Simulation summary

Task: estimate the r²SCAN result for the random-alloy phase of Co21GaHfB6 (space group Fm-3m).
Answer: E_mix -0.3 meV/atom, regular solution parameter Ω -0.020 eV per shared site, net spin moment ms 0.93 μB/atom, density 8.99 g/cm³ and excess volume relative to Vegard's law 0.1 %

Task: estimate the r2SCAN+rVV10 with HSE06 band edges result for Mg vacancy in Mg2Cd2Te3Se (space group C2) (in the growth that favours it most) (remark: further charges may be stable).
Answer: defect formation energy ΔHD,q (q = +3, EF = EV) 1.54 eV, defect formation energy ΔHD,q (q = +2, EF = EV) 1.40 eV, defect formation energy ΔHD,q (q = 0, EF = EV) 2.24 eV, defect formation energy ΔHD,q (q = -1, EF = EV) 2.76 eV and defect formation energy ΔHD,q (q = -2, EF = EV) 3.98 eV

Q: What does r²SCAN give for a hole trapped by its own lattice distortion in BaY2Si2O7F2 (space group P-1)?
A: The self-trapping energy is 0.94 eV, the height of the level above the top of the valence band is 2.25 eV, the distortion energy E_dist is 1.31 eV and the barrier height for site-to-site hopping is 0.35 eV.

Task: estimate the PBE0 result for an Al–N defect pair (Al_Zr–N_O) in monoclinic zirconium oxide (space group P21/c) (remark: the host may rearrange around Al_Zr–N_O(0)).
Answer: association energy for Al_Zr′ + N_O^{•} → (Al_Zr-N_O)^{×} (positive = bound) 1.24 eV

Q: What does r²SCAN give for a small electron polaron in gallium iodate (space group P63)?
A: The self-trapping energy is 0.92 eV, the trap level below the conduction band edge is 2.51 eV and the distortion energy E_dist is 1.59 eV.

Q: What does r²SCAN give for the (001) surface of FeCr2Te4 (space group C2/m) (ending in Cr over Te)?
A: The work function Φ is 3.87 eV.

Task: estimate the r²SCAN result for the random-alloy phase of W0.067Si0.933C (space group F-43m).
Answer: average nearest-neighbor distance d(Si–C) 1.89 Å and average nearest-neighbor distance d(W–C) 2.06 Å

Q: What does r²SCAN give for a neutral vacancy on the Ag sublattice in Ca2AgFeO3Se (space group P4/nmm) (Ag-rich conditions) (remark: Another defect let the crystal relax to a form that is 8 meV per atom lower, so the crystal is unstable at 0 K, and these numbers are for the undistorted form)?
A: The formation energy is 0.11 eV.